When a surface Co atom (bonded to 9 Co, and to Cl of the adsorbate; 0.1 Å above the adsorbate-free surface's top heavy atom; one of 3 alike) beside reacted SiMe3Cl (split into C2H6Si (on Co), CH3 (on Co) and Cl (on Co)) on Co(0001) (clean surface) (θ = 1.19 nm⁻²) is calculated with r²SCAN+rVV10 (remark: other products may be lower), the length of the shortest cobalt–cobalt bond is 2.41 Å, the d_max(Co–Co) is 2.56 Å and the r(Co_surf–Cl_ads) is 2.33 Å.